barium magnesium telluride (BaMgTe$_3$) in P2$_1$/c by DFT-r2SCAN -> mass density 4.72 g/cc, atomization energy per atom 3.31 eV/atom
strontium magnesium oxide (SrMg$_2$O$_3$) in Immm by r²SCAN+rVV10 -> mass density 4.21 g/cc, formation energy ΔE$_{cp}$ relative to the most competing phases 72 meV/atom, atomization energy per atom 5.31 eV/atom
titanium niobium oxide (Ti$_2$NbO$_5$) in Pmn2$_1$, NSP calculation by r²SCAN+U -> mass density 5.11 g/cc, total DOS at the Fermi energy 0.348 per eV per atom
strontium cobalt nitride (Sr$_4$CoN$_3$) in C2/m by DFT-r2SCAN -> mass density 4.24 g/cc, formation energy ΔE$_{cp}$ relative to the most competing phases 34 meV/atom, atomization energy per atom 3.94 eV/atom, total DOS at the Fermi energy 0.15 per eV per atom
K$_2$O$_9$Se$_2$V in Cc by r²SCAN+U+rVV10 -> mass density 3.38 g/cc, formation energy ΔE$_{cp}$ relative to the most competing phases 34 meV/atom
rubidium strontium beryllium hydride (Rb$_2$SrBeH$_6$) in P3 by DFT-r2SCAN -> mass density 2.65 g/cc, formation energy ΔE$_{cp}$ relative to the most competing phases 81 meV/atom, atomization energy per atom 2.49 eV/atom
Ta5Ge in Cm by DFT-r2SCAN -> mass density 15.40 g/cc, formation energy ΔE$_{cp}$ relative to the most competing phases 103 meV/atom, atomization energy per atom 7.40 eV/atom, total DOS at the Fermi energy 0.83 per eV per atom
magnesium cobalt germanide (Mg$_3$Co$_4$Ge$_3$) in Cmcm by DFT-r2SCAN -> mass density 5.89 g/cc, formation energy ΔE$_{cp}$ relative to the most competing phases 12 meV/atom, atomization energy per atom 3.75 eV/atom, total DOS at the Fermi energy 0.46 per eV per atom
Bi2Si2O5 in C2, no spin by r²SCAN+U+rVV10 -> mass density 5.47 g/cc, total DOS at the Fermi energy 0.013 per eV per atom
Ga$_3$Ge$_6$N$_{11}$ in Cm, NSP calculation by DFT-r2SCAN -> mass density 5.55 g/cc, atomization energy per atom 4.45 eV/atom
potassium vanadium oxide (KV$_2$O$_5$) in P4/n by r²SCAN+U -> mass density 2.74 g/cc
Ti3RuGa2Ge3 in P21 by DFT-r2SCAN -> mass density 6.68 g/cc, formation energy ΔE$_{cp}$ relative to the most competing phases 118 meV/atom, atomization energy per atom 4.66 eV/atom, total DOS at the Fermi energy 0.39 per eV per atom
HfN$_4$Si$_2$ in C2/c by DFT-r2SCAN -> mass density 6.09 g/cc, atomization energy per atom 6.35 eV/atom
LaMnAlO4 in P1 by r²SCAN+U -> mass density 5.98 g/cc, formation energy ΔE$_{cp}$ relative to the most competing phases 39 meV/atom
ClCuHgP in P2$_1$/c by r²SCAN+rVV10 -> mass density 6.51 g/cc, formation energy ΔE$_{cp}$ relative to the most competing phases 136 meV/atom, atomization energy per atom 2.74 eV/atom, total DOS at the Fermi energy 0.02 per eV per atom
BaLa3Y2ScHfO12 in P1 by DFT-r2SCAN -> mass density 6.52 g/cc, formation energy ΔE$_{cp}$ relative to the most competing phases 32 meV/atom
chalcopyrite AgInS$_2$ by DFT-r2SCAN -> mass density 4.84 g/cc, formation energy ΔE$_{cp}$ relative to the most competing phases -31 meV/atom, atomization energy per atom 3.37 eV/atom; vs experiment: density = 5 g/cm³ (chalcopyrite, low-temperature form)
Bi$_2$Ge$_2$Se$_3$Te$_2$ in P$\bar{3}$m1 by vdW-DF3-opt2 -> mass density 6.95 g/cc, formation energy ΔE$_{cp}$ relative to the most competing phases 25 meV/atom
intermetallic Ti$_2$In in P6$_3$/mmc by DFT-PBEsol -> mass density 6.51 g/cc, formation energy ΔE$_{cp}$ relative to the most competing phases 34 meV/atom, total DOS at the Fermi energy 1.47 per eV per atom
cobalt iron silicide (Co$_2$FeSi) in Fm$\bar{3}$m by DFT-r2SCAN -> mass density 7.63 g/cc, formation energy ΔE$_{cp}$ relative to the most competing phases -43 meV/atom, atomization energy per atom 5.11 eV/atom, total DOS at the Fermi energy 0.17 per eV per atom
chromium niobium oxide (CrNb$_6$O$_4$) in I4mm by DFT-r2SCAN -> mass density 7.69 g/cc, formation energy ΔE$_{cp}$ relative to the most competing phases 68 meV/atom, atomization energy per atom 6.40 eV/atom, total DOS at the Fermi energy 0.35 per eV per atom
intermetallic Nb$_2$VMn$_6$ in P1 by DFT-r2SCAN -> mass density 7.29 g/cc, formation energy ΔE$_{cp}$ relative to the most competing phases 100 meV/atom, atomization energy per atom 4.08 eV/atom, total DOS at the Fermi energy 0.78 per eV per atom
platinum selenide (Pt$_3$Se$_4$) in R$\bar{3}$m, NSP calculation by r²SCAN+rVV10 -> mass density 10.70 g/cc, atomization energy per atom 4.55 eV/atom, total DOS at the Fermi energy 0.309 per eV per atom
lanthanum copper titanium oxide (La$_5$CuTi$_3$O$_{15}$) in P3c1 by r²SCAN+U -> mass density 6.47 g/cc, formation energy ΔE$_{cp}$ relative to the most competing phases 25 meV/atom
MnO$_6$SSr in Pnma by r²SCAN+U -> mass density 3.60 g/cc, formation energy ΔE$_{cp}$ relative to the most competing phases 150 meV/atom
ZnMn$_2$(PO$_4$)$_2$·H$_2$O in P2$_1$/c by r²SCAN+U -> mass density 3.67 g/cc, formation energy ΔE$_{cp}$ relative to the most competing phases -4 meV/atom
zinc iron gold selenide (ZnFeAuSe$_3$) in P1 by r²SCAN+rVV10 -> mass density 6.69 g/cc, formation energy ΔE$_{cp}$ relative to the most competing phases 48 meV/atom, atomization energy per atom 3.49 eV/atom, total DOS at the Fermi energy 0.07 per eV per atom
niobium nickel silicide (Nb$_3$NiSi$_2$) in Pmc2$_1$ by DFT-r2SCAN -> mass density 7.21 g/cc, formation energy ΔE$_{cp}$ relative to the most competing phases 128 meV/atom, atomization energy per atom 6.13 eV/atom, total DOS at the Fermi energy 0.89 per eV per atom
cesium strontium antimonide (CsSrSb) in P4/nmm by r²SCAN+rVV10 -> mass density 4.02 g/cc, formation energy ΔE$_{cp}$ relative to the most competing phases -48 meV/atom, atomization energy per atom 2.84 eV/atom
C$_{10}$F$_8$In$_5$ in P$\bar{1}$, NSP calculation by r²SCAN+rVV10 -> mass density 4.41 g/cc, atomization energy per atom 5.53 eV/atom, total DOS at the Fermi energy 0.001 per eV per atom
Cu2SiO5 in P-1 by DFT-r2SCAN -> mass density 3.86 g/cc, formation energy ΔE$_{cp}$ relative to the most competing phases 47 meV/atom, atomization energy per atom 4.81 eV/atom
AlCrFO$_4$ in Pnma by r²SCAN+rVV10 -> mass density 3.23 g/cc, formation energy ΔE$_{cp}$ relative to the most competing phases -30 meV/atom, atomization energy per atom 5.37 eV/atom